Calculated properties

Q: What does PET-OMAD-S (machine-learned potential) give for cubic perovskite BaNbO3 (Pm-3m) (at 15 GPa)?
A: The arithmetic mean of the Voigt and Reuss shear moduli is 108.7 GPa, the VRH Young's modulus is 284.1 GPa, the C11 is 458.9 GPa, the C12 is 138.6 GPa, the C44 is 83.49 GPa and the polycrystalline Poisson's ratio ν (Hill average) is 0.307.

Q: What does GGA-PBEsol give for Os1 S1 Sb1 (P21/c)?
A: The arithmetic mean of the Voigt and Reuss shear moduli is 105.3 GPa, the VRH Young's modulus is 261.0 GPa, the polycrystalline Poisson's ratio ν (Hill average) is 0.240, the longitudinal wave speed c_L in a polycrystal is 5.444 km s⁻¹ and the transverse sound velocity v_t of the polycrystalline aggregate is 3.186 km s⁻¹.

Task: estimate the MACE-MPA-0 (machine-learned potential) result for ordered YP0.5Sb0.5 (P4/mmm).
Answer: arithmetic mean of the Voigt and Reuss shear moduli 47.79 GPa, VRH Young's modulus 116.7 GPa, C11 127.5 GPa, C12 57.00 GPa, C13 21.56 GPa and C33 170.7 GPa

Task: estimate the MACE-MPA-0 (machine-learned potential) result for Al6 As1 N2 P3 (P3m1).
Answer: arithmetic mean of the Voigt and Reuss shear moduli 38.66 GPa, VRH Young's modulus 102.8 GPa, C11 138.0 GPa, C12 71.07 GPa, C13 73.05 GPa and C33 212.0 GPa